First-principles data

formula; space group; system; theory; remark; result; expt.
SiHfO₄; P4/nbm, no. 125; (100)-oriented surface, film 5.0 angstroms in thickness; GGA-PBEsol; -; "mean distance to the closest neighbouring atom 1.739 Å; vertical distance between the film's topmost and bottommost nuclei 4.190 Å; separation of the closest pair of atoms 1.665 Å"; -
WMo2S6; -; sheet; GGA-PBE; -; EA 4.23 eV; -
ReSTe; I-4m2; neutral Re interstitial, 24-atom cell; r2SCAN+rVV10; -; calculated energy separation between the highest filled and lowest empty states 0.000 eV; -
Ga₃In₄As₇; P1, no. 1; neutral Ga-on-As antisite (Ga_As) (next to 1 Ga and 3 In), 28-atom cell, chemical potentials of the pure elements; GGA-PBE; doubtful: it includes the strain energy of another functional's geometry; formation energy E_f 1.94 eV; -
GaInSeS; -; 2D sheet; PET-OMAD-S (machine-learned potential); -; mixing energy relative to isostructural InGaS₂ and InGaSe₂ sheets 2.539 meV/atom; -
fluorite-type CoSi₂; -; neutral Co-on-Si antisite (Co_Si), 24-atom supercell, Si-rich conditions; GGA-PBEsol; -; formation energy E_f 2.92 eV; -
Cd₄SeS₂Te; Pmm2, no. 25; -; PET-OMat-S (machine-learned potential); -; "G_Hill 15.45 GPa; modulus of elasticity (Hill average) 41.63 GPa; highest Gamma-point phonon wavenumber of the calculated cell 262.1 1/cm; ΔH_mix relative to Cd₄Se₃Te (Pmm2) and Cd₄S₃Te (Pmm2) 4.310 meV/atom; νH 0.347; longitudinal sound velocity vl (polycrystalline) 3.604 km/s"; -
TiSnPb₂O₆; R3m, no. 160; neutral Sn-on-Pb antisite (Sn_Pb) (site 1 of 2), 30-atom host supercell; HSE; -; "calculated largest energy gap near the Fermi level 3.265 eV; calculated energy separation between the highest filled and lowest empty states 3.265 eV"; -
α-TiCl₃; -; 2D sheet, N = 2 layers; LDA; -; cleavage energy 0.25 J m⁻²; -
B2 AlPd; Pm-3m, no. 221; (110)-oriented surface, film 6.5 angstroms in thickness; RPBE; -; surface formation energy 1.07 J m⁻²; -
Si2GeN4; P21/m; (010) surface, 4.4 Å film; GGA-PBE; -; EA 5.11 eV; -
Mg2HgZnSe4; Cm; (010) surface, 8.4 Å film; SevenNet-l3i5+D3(BJ) (machine-learned potential); -; surface formation energy 0.48 J m⁻²; -
TaWO4; Cmmm; -; GGA-PBEsol; doubtful: the cell's symmetry or starting geometry may have kept it from a lower structure; N(E) within ~0.4 eV of EF 0.402 states/eV per atom; -
Sn₈Cu₅Au₃; P2/m, no. 10; Sn-site Pb (Pb_Sn) (site 3 of 4), 1 out of 16; MACE-MPA-0 (machine-learned potential); -; ΔE_sub 0.31 eV; -
CuNiCo; P3m1, no. 156; neutral vacancy on the Ni sublattice (V_Ni), 27-atom cell, chemical potentials of the pure elements; GGA-PBE; -; formation energy E_f 1.59 eV; -
InGaTe2; R-3m; -; GGA-PBEsol; -; "N(E) within ~0.2 eV of EF 0.418 states/eV per atom; Fermi-surface average of vF 9.346 10⁵ m/s"; -
In3Al3PAs5; P3m1; -; GGA-PBE; -; "unit-cell parameter a 4.168 Å; length of lattice vector c 20.62 Å"; -
HgCdSTe; R3m, no. 160; (11-20)-oriented surface, film 4.4 angstroms in thickness; GGA-PBEsol; -; calculated Eg 1.56 eV; -
ZnPtY₂; P4/mmm, no. 123; -; GGA-PBE; -; "unit-cell parameter a 3.555 Å; length of lattice vector c 7.023 Å; mass per unit volume 8.198 g/cc; mean distance to the closest neighbouring atom 3.046 Å; separation of the closest pair of atoms 3.024 Å"; -
GaAl₁₁In₆N₁₈; P31m, no. 157; -; HSE06@PBE; -; "calculated largest energy gap near the Fermi level 1.585 eV; calculated energy separation between the highest filled and lowest empty states 1.585 eV"; -
CdCl₂; R-3m, no. 166; 2D sheet, N = 2 layers; PBEsol+D3; -; IP 7.92 eV; -
B₃N₂P; P3m1, no. 156; P-site Si (Si_P), 1 out of 4; r²SCAN; -; "unit-cell parameter a 2.759 Å; length of lattice vector c 7.026 Å; doped-site bond distance d_avg, averaged over the 4 nearest neighbours 1.899 Å; per-atom volume change ΔV/V0 -0.283 %"; -
BiSbTe3; P2/m; sheet, 2 layers; PBE+D3; -; cleavage energy 0.34 J m⁻²; -
α-quartz SiO₂; -; (0001)-oriented surface, film 5.4 angstroms in thickness; RPBE; -; IP 7.90 eV; SiO2 (amorphous): ionisation energy = 9.4 eV